Computed values

We ran HSE06-D3(BJ)//r2SCAN+rVV10 on a neutral P atom on N's site in hydrogen-covered AlN(000-1) (H on 3 of every 4 surface atoms, 1.00 nm² slab cell) (remark: r2SCAN+rVV10 missed its lab check; includes a rearrangement of the surface) and found that its segregation energy from the fifth atomic layer to the top atomic layer (a covered site) (negative if favourable) is -0.90 eV, its segregation energy from the fifth atomic layer to the top atomic layer (a threefold site) (negative if favourable) is -2.23 eV and its segregation energy from the fifth atomic layer to the third atomic layer (negative if favourable) is -0.08 eV.